According to AM05, TiFeCoGa [F4̄3m] has an average DOS within approximately ±0.2 eV of the Fermi level of 0.188 states/eV per atom and an average Fermi velocity of 2.342 10⁵ m/s. At the HSE06+D3 level, C₇H₉N [Fdd2] (P = 1.5 GPa) shows a maximum first-shell H–neighbour separation r_max of 1.092 Å and a volume change of -10.17 %.